Calculations on Ag5NiSn2 (space group Pmm2) with MACE-MPA-0 (machine-learned potential) yield a formation energy of 0.02 eV per atom.

With PET-OMat-S (machine-learned potential), we obtain for TaCaTe3 (space group P63/mmc, no. 194) a formation energy of -0.54 eV per atom.

With PBE, we obtain for Co21Ga2C6 (space group Fm-3m) a formation energy of 0.04 eV per atom.

Calculations on Bi2SnSr (space group I4/mmm, no. 139) with PBEsol yield a formation energy of -0.43 eV per atom.

Calculations on W2Ta (space group I4/mmm, no. 139) with PBEsol yield a formation energy of -0.11 eV per atom.

Calculations on Ga2InP3 (space group I-4m2, no. 119) with SevenNet-0 (machine-learned potential) yield a formation energy of -0.34 eV per atom.

With PBEsol, we obtain for BiCs2PO4 (space group C2, no. 5) a formation energy of -1.42 eV per atom.

Calculations on cubic cesium lead bromide (space group Pm-3m, no. 221) with PET-OMat-S (machine-learned potential) yield a formation energy of -1.44 eV per atom.

Calculations on Sn7C (space group P3m1) with r²SCAN yield a formation energy of 0.49 eV per atom.

Calculations on HfWO5 (space group Pmn21) with RPBE yield a formation energy of -2.52 eV per atom.

With PBEsol, we obtain for Ru3Si (space group Fm-3m, no. 225) (remark: doubtful: it includes the strain energy of another functional's geometry) a formation energy of 0.03 eV per atom.

With PBE, we obtain for CdSr2P2 (space group Ibam, no. 72) a formation energy of -0.86 eV per atom.

Calculations on CuMnSmMg3 (space group Cmmm, no. 65) with PBE yield a formation energy of 0.04 eV per atom.

Calculations on Mo2W2TaHf (space group Imm2, no. 44) with LAK (remark: doubtful: it includes the strain energy of another functional's geometry) yield a formation energy of -0.05 eV per atom.

With PBEsol, we obtain for Ba2LaCo3O7 (space group Pmmm) a formation energy of -2.01 eV per atom.

Calculations on Cu6SnSb (space group Pmm2) with LDA (remark: doubtful: it includes the strain energy of another functional's geometry) yield a formation energy of 0.07 eV per atom.

With PET-MAD-S 1.6 (machine-learned potential), we obtain for LaCuNCl (space group R3m) a formation energy of -1.30 eV per atom.

With PET-OMat-S (machine-learned potential), we obtain for AgCuCo2 (space group P3m1, no. 156) a formation energy of 0.22 eV per atom.

Calculations on Sn2Si4C3Ge3 (space group Cm, no. 8) with SCAN (remark: doubtful: it includes the strain energy of another functional's geometry) yield a formation energy of 0.40 eV per atom.

With PBE, we obtain for Y2SbTe2S (space group P-3m1, no. 164) a formation energy of -1.04 eV per atom.

Calculations on Ga2Cu3ScO6 (space group C2/m, no. 12) with PBEsol yield a formation energy of -1.70 eV per atom.

With PBEsol, we obtain for AlGaN2 (space group R3m, no. 160) a formation energy of -1.05 eV per atom.

Calculations on Cr2TiZrN4 (space group P2/m, no. 10) with MACE-MPA-0 (machine-learned potential) yield a formation energy of -1.02 eV per atom.

Calculations on Zn23Gd6Ge (space group Fm-3m, no. 225) with PBE+U yield a formation energy of -0.33 eV per atom.